{"formula": "BiSbOS2", "case": "sheet", "xc": "PBEsol+D3(BJ)", "remark": "doubtful: it includes the strain energy of another functional's geometry", "formation energy per atom [eV per atom]": -0.55}
{"formula": "MnFePdSi", "sg": "F-43m", "xc": "DFT-PBEsol", "formation energy per atom [eV per atom]": -0.28}